{"formula": "bare ruthenium (0001) substrate compared with AlN(0001) whose uppermost Al sites are 75% NH2-capped and 25% NH3-capped", "case": "initial uptake of tricarbonyl(trimethylenemethane)ruthenium with no inhibitor, precursor at 10 Pa", "xc": "transition-state theory on rev-vdW-DF2//r2SCAN+rVV10 (no better than guessing on published processes)", "remark": "this method missed its lab check on sticking probabilities; first steps on ideal surfaces, not a film's selectivity; this approach missed its lab check on selectivity; uptake on AlN may be too low; uptake on Ru(0001) may be too high", "log10 of the uptake selectivity for Ru(0001) over AlN (ratio of rates) at 150 °C": 20.4, "log10 of the uptake selectivity for Ru(0001) over AlN (ratio of rates) at 250 °C": 17.3, "log10 of the uptake selectivity for Ru(0001) over AlN (ratio of rates) at 350 °C": 15.1}